DFT results

Compound; Symmetry; Case; Method; Remark; Result
CsK3S6; Cm; -; GGA-PBEsol; -; hole effective mass m_h* harmonically averaged over directions 2.664 m_e
Cl8HfZr; P2; -; LDA; doubtful; hole effective mass m_h* harmonically averaged over directions 1.845 m_e
GeMg2N4Si; Pc; -; GGA-PBEsol; -; "hole effective mass m_h* harmonically averaged over directions 1.652 m_e; energy relative to the composition-weighted average of MgGeN2 and MgSiN2 in their Pna21 forms 2.583 meV atom⁻¹"
MoSSe; -; 2D slab; GLLB-SC; -; hole effective mass m_h* harmonically averaged over directions 0.565 m_e
Al3F12Ga; Im-3m; -; PBE+D3(BJ); doubtful; hole effective mass m_h* harmonically averaged over directions 2.990 m_e
Br4Cs2GeI2Pb; I4/mmm; -; GGA-PBE; -; hole effective mass m_h* harmonically averaged over directions 0.065 m_e
InN5Sc4; C2/m; -; LDA; -; hole effective mass m_h* harmonically averaged over directions 0.508 m_e
InGaS2; R3m; sheet, 3 layers; r²SCAN+rVV10; -; hole effective mass m_h* harmonically averaged over directions 3.112 m_e
GeO16Si6Sn; C2; -; GGA-PBEsol; doubtful; hole effective mass m_h* harmonically averaged over directions 3.402 m_e
SeTeW; P-3m1; 2D slab, 3-layer-thick film; LDA; -; hole effective mass m_h* harmonically averaged over directions 0.678 m_e
BiCo2SbZr2; P-4m2; -; GGA-PBEsol; -; "hole effective mass m_h* harmonically averaged over directions 1.254 m_e; energy relative to the composition-weighted average of ZrCoBi and ZrCoSb in their F-43m forms 2.977 meV atom⁻¹"
CdCl2Cs2F2; I4/mmm; -; LDA; -; hole effective mass m_h* harmonically averaged over directions 0.803 m_e
AsBiK2S6Sn; P3; -; GGA-PBEsol; -; hole effective mass m_h* harmonically averaged over directions 0.820 m_e
TlInHf2O6; Amm2; -; GGA-PBEsol; -; hole effective mass m_h* harmonically averaged over directions 1.753 m_e
AgF4Y; R-3m; -; GGA-PBE; doubtful; hole effective mass m_h* harmonically averaged over directions 4.389 m_e
Rb2CaHfSe4; C2/m; -; LDA; -; hole effective mass m_h* harmonically averaged over directions 0.402 m_e